Simulation summary

When a sheet of GeP (ε_biax = +1.2% in plane) is calculated with PW91, the CBM effective mass is 0.28 m0.
We ran MACE-MPA-0 (machine-learned potential) on TaMoIr₃Co₃ [Amm2, No. 38] ((010)-plane biaxial strain: +0.75%) and found that its average volume per atom is 13.7 Å³/atom.
We ran PBEsol on ordered GaP₀.₂₅As₀.₇₅ [P3m1, No. 156] and found that its cell length a is 3.951 angstrom, its unit-cell edge length c is 13.03 angstrom, its density is 5.040 g/cm^3 and its average nearest-neighbor distance ⟨dNN⟩ is 2.413 angstrom.
When a sheet of HfSn₂SSe₅ (ε_biax = +1.5% in plane) is calculated with LDA, the E(ε) − E(0) is 3.950 meV/atom and the avg. in-plane σ2D (tension > 0) is 1.142 N/m.
When CeC₃O₆H₃ [R3m, No. 160] ((0001)-plane biaxial strain: -1%) is calculated with MACE-MPA-0 (machine-learned potential), the E(ε) − E(0) is 0.892 meV/atom and the avg. in-plane stress (+ = tension) is -1.379 GPa.
We ran SevenNet-l3i5 (machine-learned potential) on Sr₂Ni₂O₅ [P4/mmm, No. 123] and found that its average volume per atom is 12.8 Å³/atom.
When a sheet of PtSe₂ (uniaxial ΔL/L0 = +2% along the in-plane direction orthogonal to a shortest lattice vector) is calculated with GLLB-SC, the calculated bandgap is 1.87 eV.
When Au [Im3̄m, No. 229] is calculated with revPBE, the average Fermi velocity is 13.85 10⁵ m/s, the elastic modulus C11 is 114.8 GPa and the elastic modulus C12 is 114.7 GPa.
We ran PBE+D3(BJ) on InAl₃As₃Sb [Ima2, No. 46] and found that its directional harmonic mean hole mass ⟨1/mh*⟩⁻¹ is 0.205 m0.
We ran MACE-MPA-0+D3(BJ) (machine-learned potential) on Mg₂TiGeO₆ [R3, No. 146] ((0001)-plane biaxial strain: +1.2%) and found that its E(ε) − E(0) is 3.635 meV/atom and its avg. in-plane stress (+ = tension) is 4.739 GPa.
We ran PBE on FeMoPBi [P3m1, No. 156] ([0001]–[11̄00] shear strain: +2.25%) and found that its electronic DOS g(EF) is 1.049 states/eV per atom, its average Fermi velocity is 2.189 10⁵ m/s, its spin polarization ratio near the Fermi energy is -46.03 % and its largest atomic spin magnetic moment is 1.207 Bohr magnetons.
When wurtzite AlN [P63mc] (+1% uniaxial strain along [11-20]) is calculated with GW (G0W0 from PBE), the calculated smallest direct gap is 5.415 eV. In experiments on unstrained AlN (wurtzite, P63mc), the band gap is 6.2 eV (298 K).
When Mn₆SnBi [P6̄m2, No. 187] ((112̄0)-plane biaxial strain: -3%) is calculated with PBEsol, the net magnetization is 1.24 μ_B/atom.
When Mg₄GeSnO₈ [P2/m, No. 10] is calculated with MACE-MPA-0+D3(BJ) (machine-learned potential) (remark: without LO-TO splitting), the top zone-centre optical mode is 700 1/cm.
We ran RPBE on PtCuAl4 [I422] and found that its formation energy is -0.45 eV/atom.
When AuCu3-type YPt₃ is calculated with PW91, the electronic density of states near the Fermi level (within about 0.2 eV) is 0.654 states/eV per atom and the average Fermi velocity is 4.195 10⁵ m/s.
When SnSi₂Ge₃ [Imm2, No. 44] is calculated with optB88-vdW (remark: without LO-TO splitting), the top zone-centre optical mode is 381 1/cm.
We ran PBE on La₂FeScO₆ [P4/mmm, No. 123] (at p = 10 GPa) (remark: doubtful) and found that its largest atomic spin magnetic moment is 1.985 Bohr magnetons.
We ran PBEsol on c-ZrO₂ and found that its incompressibility is 255 GPa. Experimentally, ZrO2 (cubic, Fm-3m) has a bulk modulus of 239 GPa (film, nanostructure, nanocrystalline, 5-10 nm grains, stabilizer-free, derived from indentation, nanoindentation).
We ran PBE on ordered W₀.₇₅Mo₀.₂₅Te₂ [P6̄m2, No. 187] (-1.2% uniaxial strain parallel to [112̄0]) and found that its calculated smallest direct gap is 0.961 eV.
We ran PBE+U on Gd₅NiBi₃ [P6₃/mcm, No. 193] and found that its calculated E_CBM − E_VBM over the mesh k-points only (may exceed the true Eg, taken as 0 if below 0.1 eV) is 0.00 eV.
When ordered SnS₁.₅Se₀.₅ [P3m1, No. 156] is calculated with PET-OMat-S+D3(BJ) (machine-learned potential), the average volume per atom is 23.5 Å³/atom.
We ran rev-vdW-DF2 on W2C [Pbcn] (-0.8% biaxial strain in the (001) plane) and found that its electronic density of states near the Fermi level (within about 0.4 eV) is 0.485 states/eV per atom.
We ran LDA on Al4P2AsSb [Pmm2] and found that its formation energy is -0.45 eV/atom.